a free-standing (001) film of 10 cation layers cut from rutile (P42/mnm) TiO2, 2×2 cell, with 8 H2O taken up on each face per 84 Å² cell by r2SCAN+rVV10 (remark: not checked against measurements) => average M–H2O bond length for surface H2O coordinated to 1 cation 2.19 Å, average q_Bader of surface H2O bound to 1 cation 0.01 e
diamond cubic Si (space group No. 227), pair made of B on a lattice site and a Si vacancy, charge -1, spin 1, about C3v symmetry, nucleus: Si with 4 Si at 2.36 to 2.37 Å, 3.97 Å from the atom with the most spin, mean of 3 alike by DD-PBE0 on HSE06 geometries => Voronoi spin population of the atom 0.026 electrons
a-SiOCN (11 at.% H, Si40O40N18C10H14 supercell), reaction Si-O + H2 → Si-H + H-O of one molecule with one Si-O bond, lowest-lying among such bonds considered by rev-vdW-DF2 on r2SCAN+rVV10 geometries (remark: barely checked against measurements; the glass is a bond-switching model; probably about 0.2 eV too low, to judge by coupled cluster on molecules) => ΔE‡ (relative to the separated gas molecule and glass) 1.76 eV
N at the symmetric tilt GB in hcp Ru with boundary plane (11-21) and tilt axis [1-100], number of solute atoms per unit GB area = 1.19 nm⁻² by PBEsol (remark: the same calculation in r2SCAN missed its lab check) => strongest-binding-site segregation energy, relative to the most stable site in bulk Ru (negative if bound) -0.53 eV
amorphous indium-gallium oxide (3:1 In:Ga), O atom (bonded to 3 In; 3.39 Å from the defect) at interstitial H (charge +1; as a hydroxyl; nearest metals In at 2.5 Å, In at 2.7 Å, In at 2.7 Å, Ga at 2.8 Å and Ga at 2.9 Å) by LAK on r2SCAN geometries (remark: such values missed their lab check; a learned potential made the glass; includes a lasting rearrangement of the glass) => oxygen-17 quadrupolar coupling C_Q 4.33 MHz
Mo monomer on Cu(111) with a quarter of the first-layer atoms replaced by Mg by PBEsol (remark: not checked against measurements; the added element's arrangement is assumed) => adatom migration barrier for hopping in the most favorable direction 0.736 eV, Ea (exchange mechanism, adatom with surface atom) 0.930 eV
zinc blende GaAs, pair made of an As-site vacancy and H in an interstitial position, charge -1, spin 1/2, about C1 symmetry, nucleus: Ga with 3 As at 2.48 to 2.50 Å and 1 H at 2.56 Å, with the most spin by r2SCAN on HSE06 geometries (remark: this charge is never the stable one; the isotropic part lacks core polarization; in a test radical the isotropic part was over 25% off the all-electron value) => A_iso(⁶⁹Ga) 2162 MHz, dipolar hyperfine coupling T(⁶⁹Ga) (A∥ = A_iso + 2T) 70.1 MHz
elementary step MoOCl4* → MoOCl3* + Cl* on O-covered Mo(110) with 5.3 preadsorbed O atoms per nm², A = 1.12 nm² by harmonic transition-state theory on rev-vdW-DF2 (remark: this method missed its lab check on clean surfaces' barriers; the layer rearranges into a higher form than its reference, and a lower one may exist) => log10 of the probability of reaction per impinging gas molecule at 300 °C, provided the layer does not block it 0.0
antipolar o-phase of HfO2 with space group P 2_1/b 2_1/c 2_1/a (Pbca), coherent with the (111) plane of the polar phase at -1% biaxial strain, in its own most stable orientation by r2SCAN (remark: not checked against measurements) => energy difference from the polar Pca2_1 film, E − E_film(Pca2_1) -19.4 meV per formula unit
gaseous MoO2Cl2(NHMe2)⁻, doublet, anion of: dichloro(dimethylamine)dioxomolybdenum by ωB97X-D3(BJ) => largest chlorine–molybdenum–nitrogen bond angle 175 degrees, smallest Cl–Mo–O valence angle 98 degrees, largest chlorine–molybdenum–oxygen bond angle 120 degrees, angle N-Mo-O 84 degrees, θ_O-Mo-O 121 degrees
substitutional Cu on Co sites at the Σ11 (113)[1-10] symmetric tilt grain boundary of fluorite-type CoSi2, most favorable segregation site, 1 solute per 0.94 nm² by r2SCAN => nearest Si neighbour distance from the Cu solute 2.34 Å, nearest Co neighbour distance from the Cu solute 2.65 Å, site volume of the Cu solute from Voronoi tessellation 12.2 Å³
interstitial Cl in a-InGaZnO4 at a reduced density of 5.24 g/cm³, mean over sites, Fermi level at the conduction band minimum, against ½Cl2 by DD-PBE0 (remark: a learned potential made the glass; not checked against measurements) => E_f (q = -1) -1.95 eV
hydroxylated hexagonal La2O3(0001), with 10.0 OH per nm², reaction BuSH → SBu* + H* (by S-H scission; BuSH = butanethiol), 1.20 nm² cell, gas at 10 Pa by transition-state theory on r2SCAN+rVV10 (remark: this method missed its lab check on sticking probabilities; includes a rearrangement of the surface; no saddle was found; the product can fall back, so it assumes a further step that takes 1 s; the slab has a lower form; the surface has many forms, and lower ones may exist; with estimated vibrations) => common logarithm of the net per-site reaction rate in s⁻¹ at 150 °C, competition from other reactions ignored 0.9, common logarithm of the net per-site reaction rate in s⁻¹ at 250 °C, competition from other reactions ignored -1.8, common logarithm of the net per-site reaction rate in s⁻¹ at 350 °C, competition from other reactions ignored -3.7, common logarithm of the net per-site reaction rate in s⁻¹ at 450 °C, competition from other reactions ignored -5.0
H atom transfer from adsorbed CH3OH to the Si-terminated NbSi2(10-12) surface, leaving CH3O* by rev-vdW-DF2 (remark: this method missed its lab check) => energy barrier for the surface reaction from the adsorbed initial state 0.38 eV, ETS − E(gas-phase reactant) -0.23 eV
H atom transfer from adsorbed TiHF3 to the Al-terminated Al3Ti(110) surface, leaving TiF3* by RPBE//rev-vdW-DF2 (remark: this method puts whole depositions too far uphill) => energy change of the surface reaction, each species adsorbed on its own 0.53 eV
the gas-phase dissociative electron attachment e⁻ + InMe(NHMe) → InMe + NHMe⁻ by ωB97M-V//ωB97X-D3(BJ) (remark: not checked against measurements) => thermochemical threshold Eth(0 K) 0.91 eV
the aqueous cleavage of the Si-N bond of Si(NH2)3-NH2 (a cluster model of silicon nitride) by water (helped by F⁻), 3 further explicit waters, etchant at 1 mol/L, an alternative to the lowest path found, associative path by ωB97M-V/SMD//B3LYP-D4 (remark: this method missed its lab check; ωB97M-V's Si-N barriers are far below those from measured etch rates) => free energy of activation ΔG_act (25 °C, max. rise from reactants or any prior minimum) 100.4 kJ/mol
non-crystalline SiOₓ of composition x = 1.75 (Si40O70 cell), reaction Si-Si + HF → Si-F + H-Si of one molecule with one Si-Si bond, one scissile bond of 2.37 Å chosen for a low-energy transition state, 3 O and 1 Si around the attacked Si, 3 O and 1 Si around the leaving Si at 107°, 110° and 112° to the scissile bond by PBE0-D3(BJ) on r2SCAN+rVV10 geometries (remark: the same calculation in r2SCAN+rVV10 missed its lab check on reaction energies; the glass is a bond-switching model) => ΔEr with respect to the isolated gas molecule and the empty glass host (exothermic if < 0) -1.40 eV
gaseous C10H15 (SMILES C[C](C)C1=CC=C(C)CC1) by ωB97M-V//ωB97X-D3(BJ) (remark: not checked against measurements) => adiabatic electron affinity 0.52 eV
the reaction SiCl2N(CH3)2* → N(CH3)2* + SiCl2* on Si-terminated C54-TiSi2(111) by rev-vdW-DF2 (remark: not checked against measurements) => energy change of the surface reaction, each species adsorbed on its own 0.39 eV
the gas-phase ion-pair formation e⁻ + AuI2 → AuI⁺ + I⁻ + e⁻ by PBE0-D3(BJ)//ωB97X-D3(BJ) (remark: not checked against measurements) => thermochemical threshold Eth(0 K) 8.11 eV
fluorine interstitial (F_i) in a-In-Ga-Zn-O with In:Ga:Zn = 5:1:6, fluoride site in the -1 state, F–cation distances 2.20 Å (Zn), 2.21 Å (In), 2.26 Å (In), EF at the CB edge, vs. ½F2 by HISS (remark: a learned potential made the glass; not checked against measurements; one site in one model; includes a lasting rearrangement of the glass) => E_f (q = -1) -3.61 eV
the gas-phase abstraction Ru(EtCp)(dmpd) + OH → Ru(CH3C(CH2)CHC(CH2)CH2)(EtCp) + H2O, dmpd: 2,4-dimethylpentadienyl by r2SCAN-D4//ωB97X-D3(BJ) (remark: the same calculation in ωB97M-V missed its lab check on activation energies; part of the path wasn't followed, so the barrier may be higher) => H(TS) − H(separated reactants) at 298 K on the doublet (S = 1/2) surface -41.6 kJ/mol
reaction of [Pd(H2O)4]²⁺ with CH2N5⁻ in water to give [Pd(CH3N5)(OH)(H2O)2]⁺ and H2O, ligand, in any protonation state: 5-aminotetrazolate by ωB97M-V/SMD//B3LYP-D4 with no outer waters (remark: this method missed its lab check; the method's mean absolute error on like measurements is 8.1 log units) => log10 of the complex formation constant at 25 °C 17.9, standard-state reaction Gibbs free energy (25 °C) -102.2 kJ/mol